compound  case  method  remark  result
thermal ALD of MoSi2 on Mo/Si-terminated tetragonal MoSi2(110) from MoCl5, then SiH3N(CH3)2  doses: 10 Pa for 2 s then 100 Pa for 10 s, with 5 s purges  a mean-field microkinetic model on rev-vdW-DF2 (worse than guessing on published processes)  this model missed its lab check; some by-products' volatility is assumed; saturation is unsure, as dense layers rebuild the surface; no growth of MoSi2, with solid C favoured; that may be false, as this functional puts deposition too far uphill; the amount may depend on the film's assumed reach  net GPC (Mo, 200 °C) 0.00 atoms/nm²; net GPC (Si, 200 °C) 0.00 atoms/nm²
thermal ALD of Mo on Mo(111) using Mo(N(CH$_3$)$_2$)4 and B$_2$H$_6$  doses: 10 Pa for 2 s then 100 Pa for 10 s, with 5 s purges  a mean-field microkinetic model on RPBE//rev-vdW-DF2 (worse than guessing on published processes)  this model missed its lab check; the model has no sink for the precursor's carbon, so any that stays limits growth; saturation is unsure, as dense layers rebuild the surface; no growth of Mo, with solid MoB2 favoured; that may be false, as this functional puts deposition too far uphill  net GPC (Mo, 100 °C) 0.00 atoms/nm²